dissociation of adsorbed HF into F* and H* on Ir(211) at a F precoverage of 14.6 nm⁻², slab area 1.09 × 10⁻¹⁴ cm² per cell | r2SCAN+rVV10//rev-vdW-DF2 (remark: the same calculation in rev-vdW-DF2 missed its lab check on clean surfaces' barriers; the layer rearranges into a higher form than its reference, and a lower one may exist; the layer has a lower arrangement that the search missed; only an estimate, as no saddle converged) | E_a,rev (from separately adsorbed products) 0.50 eV